F impurity at the hcp Ru (10-11)[1-210] symmetric tilt GB, 1.52 solute atoms per nm²
functional: r2SCAN
remark: this method missed its lab check
segregation energy from its most stable site in bulk Ru (negative if bound) (most stable site): -0.73 eV